First-principles data

| Formula | Symmetry | System | Functional | Remark | Result |
|---|---|---|---|---|---|
| MoN (molybdenum mononitride) | Pnma, #62 | Ir-on-Mo substitution ($\mathrm{Ir_{Mo}}$) | r2SCAN meta-GGA | - | partial charge on iridium from Bader analysis 0.82 e; Ir site moment, m(Ir) 0 Bohr magnetons; Ω$_{rel}$ 0.2 Å^3; minimum Ir-N distance 2.15 Å; minimum Ir-Mo distance 2.76 Å |
| interstitial Ir atom in porous organosilicate glass (SiCOH) with two methyls per three Si atoms | - | q = +1, mean over supercells | r2SCAN meta-GGA | the glass is a bond-switching model | q$_{Bader}$(Ir) at the starting point of migration 0.09 e; initial-state total magnetic moment for migration 0.0 Bohr magnetons; nearest-neighbour distance of Ir in the initial state of migration 1.55 Å; glass strain energy at the initial minimum of the migration path 8.41 eV |
| Ir(111) surface with a 1/4 ML (2×2) oxygen overlayer in fcc hollow sites | - | surface Ir atom (bonded to 9 Ir, and to O of the adsorbate; 1.2 Å below the adsorbate-free surface's top heavy atom) beside intact adsorbed MoOCl4, adsorbed at a surface density of 0.98 × 10¹⁴ per cm² | r2SCAN on r2SCAN+rVV10 geometries | at best metastable, as a reacted form is lower | ground-state Bader charge of Ir 0.16 e; final-state partial charge on Ir from Bader analysis, including the charge of the core hole -0.01 e |
| Ir interstitial in a-ZrSiO$_4$ | - | charge state -1, averaged over the lowest-energy site in each cell | r2SCAN meta-GGA | a learned potential made the glass | Bader partial charge of iridium -0.27 e; net spin magnetization 0.0 Bohr magnetons |
| Ti3SiC2 | P63/mmc | Ir migration by the vacancy mechanism, on Si's site, paired with a vacancy of Si | r2SCAN meta-GGA | - | iridium Bader net charge in the minimum-energy state -2.06 e; μ(Ir) in the lowest-energy state 0 Bohr magnetons; relaxation volume in the lowest-energy state 6.1 Å^3; minimum Ir-Si distance in the ground state 2.46 Å; minimum Ir-Ti distance in the ground state 2.60 Å |